According to HSE, the $\mathrm{Al_{Zr}}$–$\mathrm{Y_{Zr}}$ complex in monoclinic O$_2$Zr (charge -1, spin 1/2, about C1 symmetry, nucleus: Zr with 7 O at 2.08 to 2.22 Å, 3.2 Å from the atom with the most spin) (remark: this charge is never the stable one; the isotropic part is numerically unsure by about 3 MHz; the isotropic part lacks core polarization) has a principal ⁹¹Zr hyperfine value (smallest in size) of 4.67 MHz, a principal ⁹¹Zr hyperfine value (middle in size) of 4.98 MHz and a principal ⁹¹Zr hyperfine value (largest in size) of 5.48 MHz.